InTa₇O₁₉ (P6̄c2, no. 188); r²SCAN (remark: without LO-TO splitting); top zone-centre optical mode 996 cm^-1
ordered TiGe₀.₅Si₁.₅ (Pmmn, no. 59), T = 300 K; r²SCAN; third-order force as a percentage of the second-order force for classical thermal displacements 14; percentage of the inverse lifetime of heat-carrying phonons due to four-phonon collisions 6; coherence contribution to lattice thermal conductivity in percent 1
Y3BiO7 (P-1), at 300 K; r²SCAN; ω at 50% κ_ph accumulation 50 cm^-1; ω at 90% κ_ph accumulation 157 cm^-1
GdLu₇O₁₂ (I2₁2₁2₁, no. 24); r²SCAN; root-mean-square displacement of Gd along one axis at 298 K 0.061 angstrom; root-mean-square displacement of Lu along one axis at 298 K 0.061 angstrom; root-mean-square displacement of O along one axis at 298 K 0.072 angstrom
HfRh₄Zn₂In (P4/mmm, no. 123); r²SCAN; λ_ep 0.09; percentage of the electron-phonon coupling constant λ from the three lowest branches 28 %; superconducting transition temperature 0.00 K; superconducting critical temperature T_c (anisotropic calculation) 0.00 K; phonon-enhanced Sommerfeld coefficient 3.7 mJ/(K² mol of formula units); spin-summed Fermi-level DOS 0.18 per eV per atom
SrAg2SiSe3S (P1); r2SCAN+rVV10 and r2SCAN (remark: signs depend on the cell's orientation); e31 0.03 C m⁻²; e32 -0.08 C m⁻²; e33 0.01 C m⁻²; e34 0.01 C m⁻²; e35 0.12 C m⁻²; e36 0.10 C m⁻²
MgIn₂GeN₄ (I4̄2m, no. 121); r²SCAN; ε_s 10.7
BiSb₃Te₆ (R3m, no. 160); r2SCAN + SOC (remark: The undoped crystal's own electrons and holes change the coefficient by 10 μV/K or more up to 10¹⁹ per cm³ at 300 K, up to 10¹⁹ at 600 K and up to 10²⁰ at 900 K, and the second set's often at heavier doping and lower temperature too. Those values hang on the gap, and on giving electrons and holes the same relaxation time. r2SCAN usually makes a gap too narrow. HSE06 gives these bands a gap of 0.12 eV); conductivity-to-relaxation-time ratio (undoped, a direction, 300 K) 0.52 ×10¹⁸ per Ω m s; conductivity-to-relaxation-time ratio (undoped, a direction, 600 K) 3.1 ×10¹⁸ per Ω m s; conductivity-to-relaxation-time ratio (undoped, a direction, 900 K) 6.8 ×10¹⁸ per Ω m s